Simulation summary

At the DFT (r2SCAN) level, amorphous HfAl₂O₅ with one added Ni atom (q = +2, ensemble mean over amorphous models, lowest-energy site in each) (remark: this method missed its lab check; a learned potential made the glass) shows a shortest Ni–X distance (X = any atom) of 1.92 Å.